Computed values

Task: estimate the PBEsol on HSE06 geometries result for interstitial H (charge +1; 4.5 Å into the 4H-SiC from the interface at the Si face (0001) of 4H-SiC; nearest its centre are H at 0.0 Å, C at 1.1 Å and Si at 1.8 Å) in a stack of nitrided SiO2 on the polar faces of 4H-SiC (remark: atoms' shifts narrowly missed their lab check; one small model of the interface).
Answer: defect-induced initial-state C 1s core-level shift for one atom 2.5 Å from the defect center 0.58 eV, defect-induced initial-state Si 2p core-level shift for one atom 2.5 Å from the defect center 0.45 eV, defect-induced initial-state Si 2p core-level shift for one atom 2.6 Å from the defect center 0.44 eV, defect-induced initial-state Si 2p core-level shift for one atom 2.8 Å from the defect center 0.39 eV, defect-induced initial-state Si 2p core-level shift for one atom 3.0 Å from the defect center 1.05 eV and defect-induced initial-state C 1s core-level shift for one atom 3.1 Å from the defect center 0.37 eV